Simulation summary

With CHGNet 0.3.0 (machine-learned potential), we obtain for TiTaO4 (space group R-3m, no. 166) a V/N of 10.0 Å³ per atom. With GGA-PBE, we obtain for Mn2AlNbS6 (space group R3, no. 146) (at the lattice parameters of Cd2AlNbS6) a magnetic moment of 1.00 μ_B/atom. Calculations on Mn2PdAu (space group Fm-3m, no. 225) with r2SCAN+rVV10 (remark: not the ground state) yield a magnetic moment of 2.22 μ_B/atom. Calculations on Li8Se3O (space group Pm-3m, no. 221) with RPBE yield a V/N of 16.0 Å³ per atom.